Simulation summary

According to DFT (LDA), dhcp Pd (space group P63/mmc) (+1.6% uniaxial strain along [11-20]) has an average DOS within approximately ±0.2 eV of the Fermi level of 2.198 states/eV per atom and a Fermi-surface average of vF of 2.354 10⁵ m/s. According to DFT (r2SCAN), cubic PtZnIn (space group F4̄3m, No. 216) has an average DOS within approximately ±0.2 eV of the Fermi level of 0.382 states/eV per atom, a Fermi-surface average of vF of 10.67 10⁵ m/s, an isotropically averaged Drude plasma energy of 7.964 eV and a ρ × λ (directional average) of 9.018 10⁻¹⁶ Ω m². According to r2SCAN-L, trigonal dizirconium carbide (space group P3̄1m, No. 162) has an average DOS within approximately ±0.2 eV of the Fermi level of 1.010 states/eV per atom. At the DFT (r2SCAN) level, tetragonal Fe₅NiGa₂ (space group I4/mmm, No. 139) (under biaxial strain of -1% in the (100) plane) shows an average DOS within approximately ±0.2 eV of the Fermi level of 0.540 states/eV per atom, a spin polarisation of the electronic states near the Fermi level of -57.20 %, a maximum spin magnetic moment on a single atom of 2.672 μB, a strain energy per atom of 2.715 meV atom⁻¹ and an average in-plane normal stress (+ tensile, − compressive) of -3.863 GPa. According to MS-B86bl, tetragonal Hf₂GaBi₃ (space group P4̄m2, No. 115) (under biaxial strain of -4.5% in the (001) plane) has an average DOS within approximately ±0.2 eV of the Fermi level of 0.376 states/eV per atom, a strain energy per atom of 60.70 meV atom⁻¹ and an average in-plane normal stress (+ tensile, − compressive) of -9.940 GPa. According to DFT (r2SCAN), ZrNbGe2Sb2 (space group P4mm) (-2% biaxial strain in the (001) plane) has an average DOS within approximately ±0.2 eV of the Fermi level of 0.265 states/eV per atom, a strain energy per atom of 12.61 meV atom⁻¹ and an average in-plane normal stress (+ tensile, − compressive) of -5.195 GPa. At the DFT (r2SCAN) level, Sn2GePb5 (space group Cmm2) (+2% biaxial strain in the (001) plane) shows an average DOS within approximately ±0.2 eV of the Fermi level of 0.204 states/eV per atom, a strain energy per atom of 3.640 meV atom⁻¹ and an average in-plane normal stress (+ tensile, − compressive) of 0.761 GPa. According to DFT-PBEsol, tetragonal HfMoNb₂Ge₂ (space group I4mm, No. 107) has an average DOS within approximately ±0.2 eV of the Fermi level of 0.658 states/eV per atom. According to DFT (r2SCAN), rhombohedral Ga₅PN₃Sb (space group R3m, No. 160) has an average DOS within approximately ±0.2 eV of the Fermi level of 0.135 states/eV per atom. At the optB88-vdW+U level, tetragonal LaOsGe₃ (space group I4mm, No. 107) shows an average DOS within approximately ±0.2 eV of the Fermi level of 0.406 states/eV per atom. According to DFT (r2SCAN), HfTi3C4 (space group Pm-3m) has an average DOS within approximately ±0.2 eV of the Fermi level of 0.130 states/eV per atom. According to rMS-RPBEl, V4NiPd (space group Cmmm) has an average DOS within approximately ±0.2 eV of the Fermi level of 1.014 states/eV per atom. At the DFT (LDA) level, rhombohedral V₂WNb₂ (space group R3̄m, No. 166) shows an average DOS within approximately ±0.2 eV of the Fermi level of 1.300 states/eV per atom. At the SCAN level, monoclinic MgAs₂ (space group P2₁/m, No. 11) shows an average DOS within approximately ±0.2 eV of the Fermi level of 0.147 states/eV per atom. According to HISS, TiW2Pt (space group Ama2) has an average DOS within approximately ±0.2 eV of the Fermi level of 0.600 states/eV per atom. According to vdW-DF-C09, hexagonal SrPtGa (space group P6̄m2, No. 187) has an average DOS within approximately ±0.2 eV of the Fermi level of 0.588 states/eV per atom and a Fermi-surface average of vF of 5.485 10⁵ m/s.